{"compound": "Mn2Co3Ni3", "space_group": "P-4m2, tetragonal", "method": "TPSS", "net magnetization [μB per atom]": 1.36}
{"compound": "SbVSe4", "system": "2D sheet, uniaxially strained in-plane by -1.6%, normal to a shortest lattice vector", "method": "GGA-PBE", "net magnetization [μB per atom]": 0.13}
{"compound": "MnCoPt3Ni3", "space_group": "P-4m2", "method": "LDA", "net magnetization [μB per atom]": 1.00}
{"compound": "L12 Ni3Pt", "method": "SCAN", "net magnetization [μB per atom]": 0.70, "lab value": "saturation moment per atom = 0.38 μB (Cu3Au type (L1_2), ordered, annealed, ordered; extrapolated to 0 K)"}